Computed values

Compound  Space group  System  Functional  Remark  Result  observed
UFe4Al8  C2/m, #12  V_Al^{×} (12-fold site), 26-atom cell, chemical potentials of the pure elements  BLYP  doubtful: it includes the strain energy of another functional's geometry  formation energy E_f 2.08 eV  -
Ag5Cu3  Pmm2, #25  -  MACE-MPA-0 (machine-learned potential)  -  shear modulus (VRH average) 28.51 GPa; VRH-averaged elastic modulus E 77.61 GPa; ν_H 0.361; polycrystalline longitudinal sound velocity 3.704 km/s; transverse elastic wave velocity in the polycrystal 1.728 km/s; Debye temperature from elastic constants 230.5 K  -
TaVMoC2  R3m, #160  (11-20) facet, t_film = 4.5 Å  HISS+SOC  -  density of electronic states g(E) within roughly 0.2 eV on either side of the Fermi level 0.290 states/eV per atom  -
WMo2Cr  P4/mmm  (110) surface, 8.7 Å film  r2SCAN  -  average nearest-neighbor distance 2.565 angstrom; film thickness measured between the outermost atomic centers 6.485 angstrom; minimum atomic pair distance r_min 2.453 angstrom  -
TaRhCuGa  F-43m, #216  Ga_Rh^{×}, 32-atom cell, chemical potentials of the pure elements  r2SCAN+D3(BJ)-ATM  doubtful  formation energy E_f 2.93 eV  -
Ge4SSe2Te  -  Sb_Se (site 1 of 2) in a sheet, 1 out of 8  WC  -  calculated widest band gap in the vicinity of the Fermi level 0.600 eV; calculated energy gap between occupied and unoccupied states 0.000 eV  -
TaNi  P4/mmm, #123  -  r2SCAN  -  density of electronic states g(E) within roughly 0.4 eV on either side of the Fermi level 0.893 states/eV per atom  -
AmCl3  P6_3/m, #176  (0001) facet, t_film = 4.1 Å  LDA+U  -  specific surface energy 0.17 J/m2  -
Y2Sc2CSb2  I4/mmm, #139  (1 0 0) facet, t_film = 8.9 Å  PBEsol  -  density of electronic states g(E) within roughly 0.2 eV on either side of the Fermi level 0.877 states/eV per atom  -
W2Se3Te  P-6m2  neutral W vacancy (site 1 of 3), 36-atom cell, from the pure elements  vdW-DF2  doubtful: it includes the strain energy of another functional's geometry  formation energy E_f 3.27 eV  -
ZrCd  P4/nmm, #129  V_Cd^{×}, Cd-rich limit, 36-atom supercell  PBEsol  -  formation energy E_f 1.40 eV  -
C38-type MnAlGe  -  Co_Al, 25% Co-doped  r2SCAN  -  lattice parameter a 3.806 angstrom; c-axis lattice parameter 5.987 angstrom; avg. dopant–NN distance (9 neighbors) 2.616 angstrom; ΔV/V (per-atom volumes) -2.713 %  -
CaAg2Ga2  P4/nmm, #129  N_i^{×}, calculated in a cell of 30 atoms  r2SCAN+SOC  -  density of electronic states g(E) within roughly 0.4 eV on either side of the Fermi level 0.373 states/eV per atom  -
Sc4C2SSe  P-6m2, #187  (11-20) facet, t_film = 3.4 Å  r2SCAN+SOC  doubtful: it includes the strain energy of another functional's geometry  specific surface energy 1.22 J/m2  -
CoSnF6  R-3, #148  Cu_Co, 1 out of 4  PBEsol  doubtful  calculated widest band gap in the vicinity of the Fermi level 0.581 eV  -
Zr2Rh25  I4/mmm  middle pair  r2SCAN  -  minimum distance between the two zirconium atoms 3.802 angstrom  -
SnHfS3  Pnma, #62  -  PBEsol  -  heat of formation -1.17 eV atom⁻¹  -
CaTiSb2  R3m, #160  Lu_Ca, 1 out of 7  PET-OMAD-S (machine-learned potential)  -  substitution energy 0.24 eV  -
SrIr2GaSn  Cmme  Pb substituting for Sn, 1 in 6  PBEsol  -  density of electronic states g(E) within roughly 0.4 eV on either side of the Fermi level 0.445 states/eV per atom  -
Ti2NiPtGe2  P-4m2  -  SevenNet-0 (machine-learned potential)  -  volume per atom 16.6 Å³ per atom  -
Sb2Se3  P2_1/m, #11  (0 1 0) facet, t_film = 8.0 Å  SOGGA  -  electron affinity 3.89 eV  Sb2Se3 (Pnma): electron affinity 4.15 eV
Mn6FeCo  P4/mmm, #123  Cu_Co, 1 out of 4  MACE-MPA-0 (machine-learned potential)  -  substitution energy 1.17 eV  -
W3Mo2S7Se3  Cm, #8  2D sheet, 2 layers thick  vdW-DF3-opt2  -  calculated E_g 0.99 eV  -
NpSeO5  -  sheet  HSE06  doubtful  calculated widest band gap in the vicinity of the Fermi level 3.433 eV  -